Calculated properties

orthorhombic GaTeI (Pnma, No. 62)
functional: r2SCAN+rVV10
magnetic moment: 0.0 μB/atom

chalcopyrite InGaP2 (I-42d)
functional: a fit to the RPA's screening (on r2SCAN's bands)
screening parameter μ: 1.21 Å⁻¹

monoclinic zinc zirconium nitride (ZnZr<sub>6</sub>N<sub>3</sub>) (P2<sub>1</sub>/m, No. 11)
functional: r²SCAN
mean atomic volume: 16 Å3/atom

cubic Li<sub>5</sub>IrPd<sub>4</sub>In<sub>6</sub> intermetallic (F-43m, No. 216), (1 1 0) surface
functional: r²SCAN
remark: on (110), C next to Li, H to Ir
E<sub>ads</sub>(dissociated CH<sub>4</sub>, adjacent fragments, r2SCAN): 0.64 eV

monoclinic zinc metagermanate (ZnGeO<sub>3</sub>) (C2/c, No. 15)
functional: HSE06
HSE06 conduction-band complexity factor: 1
smallest principal electron effective mass (HSE06): 0.29 mₑ
largest principal electron effective mass (HSE06): 0.33 mₑ
minimum same-k energy spacing from the lowest conduction band to the next near the conduction band minimum in HSE06: 2.99 eV
assured n-type complexity factor calculated with the HSE06 hybrid functional: 1
assured HSE06 electron DOS effective mass: 0.31 mₑ

tetragonal ScWMo<sub>2</sub> intermetallic (P4/nmm, No. 129)
functional: r²SCAN
surface energy weighted by Wulff facet area fractions: 1.55 J/m²
percentage of total facet area from the dominant form in the equilibrium morphology: 58 %
equilibrium crystal shape (ECS) flatness: 2.8
elongation of the crystal's equilibrium form: 1
equilibrium crystal shape (ECS) sphericity Ψ: 0.77
5 nm particle formation energy: 0.282 eV atom⁻¹

rhombohedral K<sub>12</sub>BaY<sub>13</sub>SbS<sub>25</sub> (R3, No. 146)
functional: HSE06
calculated band gap: 2.0 eV

Nb5Ga2C4 (P63/mmc)
functional: r²SCAN
ΔH<sub>f</sub>: -0.6 eV atom⁻¹

orthorhombic cesium cadmium hafnium sulfide (Cs<sub>2</sub>CdHfS<sub>4</sub>) (Fddd, No. 70)
functional: r2SCAN+rVV10
magnetic moment: 0.0 μB/atom

tetragonal copper zinc selenide (Cu<sub>2</sub>ZnSe<sub>2</sub>) (P-4m2, No. 115), (1 0 0) surface
functional: r²SCAN
remark: perhaps lowered by a distortion
E<sub>surf</sub>: 0.2 J/m²

rhombohedral CuSbS<sub>3</sub> (R-3, No. 148)
functional: r2SCAN+rVV10
volumetric mass density: 4.52 g/cm^3
energy above the convex hull of competing phases: 38 meV per atom
crystal binding energy relative to isolated atoms: 3.48 eV atom⁻¹

orthorhombic MoIrPt<sub>7</sub> intermetallic (Fmm2, No. 42), (0 1 0) surface
functional: r²SCAN
work function: 5.4 eV

triclinic titanium oxide (Ti<sub>7</sub>O<sub>13</sub>) (P-1, No. 2)
functional: r2SCAN+U
remark: the magnetic order is undecided
largest local moment: 0.58 μB
saturation magnetization: 0.05 T
min(E<sub>non</sub>-FM) − E<sub>FM</sub>: -3 meV per magnetic atom

hexagonal lanthanum digermanide (LaGe<sub>2</sub>) (P6/mmm, No. 191)
functional: r2SCAN+rVV10
ΔH<sub>f</sub>: -0.7 eV atom⁻¹

rhombohedral hafnium tantalum tin carbide (Hf<sub>6</sub>Ta<sub>3</sub>Sn<sub>4</sub>C<sub>6</sub>) (R-3m, No. 166)
functional: r²SCAN
calculated band gap: 0.0 eV

hexagonal NiRh<sub>2</sub> intermetallic (P6<sub>3</sub>/mmc, No. 194)
functional: r²SCAN
bulk modulus B<sub>0</sub>: 235 GPa

SrCa3GeSi (R-3m)
functional: HSE06
magnetic moment: 0.0 μB/atom

tetragonal iron gallium oxide (FeGa<sub>2</sub>O<sub>4</sub>) (I4<sub>1</sub>/amd, No. 141)
functional: r2SCAN+U
magnetic moment: 0.0 μB/atom

triclinic copper chromate (CuCrO<sub>4</sub>) (P-1, No. 2), (0 1 0) surface
functional: r2SCAN+rVV10
H<sub>2</sub>O adsorption energy E<sub>ads</sub> from the exchange-correlation functional used in this trial: -0.71 eV

MnFe2Co3 (P-3m1), (11-20) surface
functional: r²SCAN
E<sub>surf</sub>: 2.7 J/m²

trigonal molybdenum sulfide selenide (MoSeS) (P-3m1, No. 164), (0001) surface
functional: r2SCAN+rVV10
E<sub>surf</sub>: 0.2 J/m²

orthorhombic silver magnesium fluoride (AgMgF<sub>3</sub>) (Pnma, No. 62)
functional: HSE06
calculated smallest valence-to-conduction band separation at the same k-point: 4.28 eV
calculated energy gap including spin-orbit interaction: 4.14 eV

rhombohedral CdAlSbSe (R3m, No. 160), interstitial H atom
functional: the study of a defect (r2SCAN, against HSE06's band edges)
energy of formation of the defect with the Fermi energy at the gap centre, in the growth limit that favours it: 1.65 eV

orthorhombic lithium bismuthate (LiBiO<sub>3</sub>) (Pccn, No. 56)
functional: r²SCAN
volumetric mass density: 7.46 g/cm^3
energy above the convex hull of competing phases: -6 meV per atom
crystal binding energy relative to isolated atoms: 3.82 eV atom⁻¹